Crystal	System	Theory	Remark	Infrared intensity per cell for polarization perpendicular to the surface [km/mol]
amorphous HfO2 with 6.7 OH per nm²	band of the O-H stretch of hydrogen-bonded OH bonded to two Hf (one mode per cell) at the reacting site before the step O-HfCl3* + H2O → O-HfCl2(OH)* + HCl (earlier: HfCl4 binds at O-H and loses Cl as HCl), 1.2 nm² cell	rev-vdW-DF2	not checked against measurements; one small patch, and a learned potential made the glass	260
OH-terminated Si(111) (one OH per surface Si atom)	band of the bend of OH bonded to Si (mixed with the motion of the slab's own bonds; Si-O stretch of OH bonded to Si; 8 modes per cell) at the reacting site before the step O-H* + HfCl4 → O-HfCl3* + HCl, 1.2 nm² surface cell	rev-vdW-DF2	not checked against measurements; an idealized termination	260
rutile-phase TiO<sub>2</sub>(110), clean	band of the Mo-O stretch of O bonded to Mo and Ti (mixed with the symmetric Mo-O stretch of O bonded to Mo and two Ti; one mode per cell) at the reacting site after the step MoO2Cl2 → MoO2Cl* + Cl*, 1.1 nm² surface cell	rev-vdW-DF2	not checked against measurements; the product may have lower forms	56
α-cristobalite SiO2(101) with 4.9 single silanols per nm²	band of the O-H stretch of weakly hydrogen-bonded OH bonded to Si (the higher in wavenumber of 2 such; one mode per cell) at the reacting site before the step Ga-O-H* + HfCl4 → Ga-O-HfCl3* + HCl (earlier: GaMe3 binds at O-H and loses Me as CH4, then H2O replaces the grafted group's Me with OH, releasing CH4 (twice)), 1.6 nm² cell	DFT (PBEsol)	not checked against measurements; another conformer than in r2SCAN+rVV10	2.1